DFT results

Experimentally, YVO4 (I41/amd) has a Young's modulus of 133 GPa. We ran r²SCAN+U on YVO4 (No. 141) and found that its shear modulus G is 53 GPa and its modulus of elasticity in tension is 141 GPa.

When YPb2 (No. 63) is calculated with r²SCAN, from the optical spectrum, the ω_p,intra is 5.28 eV.

We ran r²SCAN+rVV10, with independent particles on Ba6Rh2Ag (No. 162) and found that its imaginary part of the film's refractive index at 193 nm is 1.14, its refractive index n of the film at 193 nm is 0.99 and its absorber thickness for OD = 3 at λ = 193 nm is 98 nm.

When ordered In0.5Al0.5BO3 (No. 148) is calculated with an optimally tuned hybrid (PBE-based, with a spin-orbit correction), the offset of the lowest direct gap above the band gap, calculated with the optimally tuned hybrid is 0.05 eV.

We ran DFT (r2SCAN) on Nb9Mo7 (No. 123) and found that its total magnetic moment per atom is 0.0 μB/atom.

When CuSnIrS4 (No. 91) is calculated with r²SCAN+rVV10, the mass density is 6.42 g/cm3, the decomposition energy ΔE_d (compound minus competing phases) is -73 meV atom⁻¹ and the cohesive energy (E_coh) is 4.51 eV/atom.

When CuPt-ordered Ga0.5Al0.5As is calculated with r²SCAN+rVV10, the static dielectric constant ε_0 is 12.

We ran DFT (r2SCAN) on Zr2TiC3 (No. 164) and found that its line resistivity at 8 nm linewidth and 300 K (square cross-section, r2SCAN with any spin-orbit coupling correction) is 49.7 μΩ-cm, its τ_Drude (300 K, r2SCAN, SOC-corrected where applicable) is 23.6 fs, its phonon contribution to the resistivity at 77 K from Ziman's formula with the r2SCAN functional and any spin-orbit coupling (SOC) correction is 0.87 μΩ-cm, its ħω_p (r2SCAN, incl. any SOC correction) is 3.45 eV, its relative increase in electron-phonon resistivity with temperature at 300 K in r²SCAN (spin-orbit correction included, if any) is 0.508 % per K and its r2SCAN electrical resistivity anisotropy ratio (max/min, including any SOC correction) is 1.11.